r2SCAN+rVV10 run on CuPd₅P₂As₂ in Fmm2, no. 42 finished: average DOS within approximately ±0.4 eV of the Fermi level = 0.587 states/eV per atom
DFT-PBE run on Li2GeSeS2 in Cc finished: enthalpy of formation = -0.86 eV atom⁻¹
DFT-PBE run on TaNbTe8 in P422 finished: enthalpy of formation = -0.29 eV atom⁻¹
DFT-PBE run on ordered MgSn₀.₇₅Si₀.₂₅N₂ in R3m, no. 160 finished: calculated band gap Eg = 0.00 eV